{"formula": "(11-23)-oriented VB3 surface", "sg": "R-3m", "xc": "r²SCAN", "E_vac − E_F [eV]": 4.98}
{"formula": "(010)-oriented LaRuB4 surface", "sg": "Pbam", "xc": "r²SCAN", "E_vac − E_F [eV]": 3.19}
{"formula": "V2MoSi", "sg": "P42/mmc", "case": "(201) surface", "xc": "r²SCAN", "E_vac − E_F [eV]": 4.39}
{"formula": "Ir3B2", "sg": "R-3c", "case": "(01-12) surface", "xc": "r²SCAN", "E_vac − E_F [eV]": 5.15}